Calculated properties

RPBE run on Zr2HfSe6, sulfur substituting for selenium in a sheet, 1 in 24 finished: ionization potential (IP) = 5.34 eV
PBEsol+D3(BJ) run on MgZnBrCl3, sheet finished: ionization potential (IP) = 7.53 eV
HSE06@PBE run on orthorhombic Si2As2O in Cmc21, no. 36, (010) surface, 12.6 Å film finished: ionization potential (IP) = 5.32 eV
HSE06@PBE run on KBrF6 in R-3, (11-20) surface, 11.3 Å film finished: ionization potential (IP) = 9.40 eV
HSEsol run on trigonal AlGa2AsSb2 in P3m1, no. 156, (11-20) surface, 6.5 Å film finished: ionization potential (IP) = 5.33 eV
PW91 run on monoclinic ZnPbS2 in Cm, no. 8, (010) surface, 7.6 Å film (remark: doubtful: the cells may differ in a second way, such as a distortion that only some of them made, so their differences needn't come from the stated change) finished: ionization potential (IP) = 5.28 eV
LDA run on tetragonal ordered Ga0.5Al0.5N in P-4m2, no. 115, (100) surface, 7.9 Å film finished: ionization potential (IP) = 5.80 eV
HSE06@PBE run on ordered K0.5Na0.5H, film with its surfaces parallel to the (110) planes, about 10 Å thick ({100} on the underlying cubic axes), with Ag for the outermost K finished: ionization potential (IP) = 4.82 eV